DFT-HSE06 gives C_i near the SiO₂/4H-SiC interface, polar (0001) and (000-1) faces (0.9 Å from the C-face 4H-SiC (000-1) interface (interface 2) into the amorphous SiO₂, (2 O + 1 Si) bonded at q = +1, (2 O + 2 Si) bonded at q = -2) (remark: one site in one model; one charge is only metastable; includes a wider rearrangement of the stack; the defect moves or rebonds away from this site; its depth differs with its charge; this method missed its lab check; includes rebonding) a vertical -1 → 0 trap level referenced to the VBM of 4H-SiC of 1.73 eV, a reorganization energy in the final charge state, q = -1 → 0 of 1.67 eV and a mass-weighted distortion ΔQ (0/-1) of 11.9 amu^½ Å.
ωB97X-D3(BJ) predicts that gaseous Mo(CO)5(OH2)⁻ (doublet, in loosely held pieces, anion of: aquapentacarbonylmolybdenum) has a Hirshfeld charge of the molybdenum atom of 0.13 e and a Mo Hirshfeld spin population of 0.28.
PBEsol ΔSCF on r²SCAN+rVV10 geometries gives an F atom (in F5Mo; bonded to Mo; one of 2 alike) of the adsorbed product of the step O-H* + MoF6 → O-MoF5* + HF on hydroxylated m-HfO₂(-111) with terminal and bridging OH coverages of 2.3 and 2.3 nm⁻² (areal coverage of 0.76 per square nanometer) (remark: not checked against measurements; the product may have lower forms) a F 1s binding energy shift relative to F bonded to Mo in gas-phase MoF₆ of -3.30 eV.
DFT (LDA) gives polar orthorhombic (Pca21) HfO2 with Ce on 12.5% of the cation sites ((001) film at 0% biaxial strain, one quasi-random Hf28Ce4O64 cell) (remark: not checked against measurements) an average low-frequency dielectric constant at constant strain of 23.8, a film k value (static, out-of-plane, fixed strain) of 24.7, a mean optical dielectric constant of 5.52, an ε_11^S (static, a = long axis) of 21.1, an ε_b at fixed strain (static) of 25.6 and a static relative permittivity ε_r along the polar c-axis at constant strain of 24.7.
r²SCAN+rVV10 gives Hf(MeCp)2Me(OMe) adsorbed on bare α-MoO3(010) (molecularly adsorbed at 0.77 per nm²) (remark: electrons probably enter the slab's conduction band, so it's sensitive to the cell and method; at best metastable, as a reacted form is lower in r2SCAN+rVV10) a nonlocal dispersion contribution to the adsorption energy of -0.65 eV.
harmonic transition-state theory on rev-vdW-DF2 predicts that the reaction cyclo[C(CHCH2)CHCHCHCH]* → cyclo[C(CHCH)CHCHCHCH]* + H* on Co(0001) (remark: this method missed its lab check on barriers) has a log₁₀ of the forward rate constant k_f (s⁻¹) at 200 °C of 8.8, a log₁₀ of the forward rate constant k_f (s⁻¹) at 300 °C of 9.5, a log₁₀ of the forward rate constant k_f (s⁻¹) at 400 °C of 10.1 and a log10 of the backward rate constant in site⁻¹ s⁻¹ at 300 °C and unit coverages of 8.4.
rev-vdW-DF2//r²SCAN+rVV10 gives the reaction MoCl5 → MoCl4* + Cl* at a full inhibitor layer of 1,2,4-triazole (bound by triazole → C2H2N3* + ½ H2; 5.6 per nm²), less one molecule per cell, on bare TiN(100) (1.78 nm² cell) (remark: not checked against measurements; its electronic state is in doubt) a reaction energy to the adsorbed products, relative to the separated reactants of -2.42 eV.
rev-vdW-DF2 predicts that the reaction MoO2Br2(g) + 2/9 (CH3)3CNH2(g) → Mo(s) + 8/9 CO2(g) + 1/9 N2(g) + 2 HBr(g) + 2/9 H2O(g) (remark: this method missed its lab check, putting depositions too far uphill) has an electronic energy of reaction of 2.00 eV, a Gibbs free energy of reaction at 200 °C and 1 bar partial pressure of each gas of 0.58 eV, a Gibbs free energy of reaction at 300 °C and 1 bar partial pressure of each gas of 0.32 eV and a Gibbs free energy of reaction at 400 °C and 1 bar partial pressure of each gas of 0.07 eV.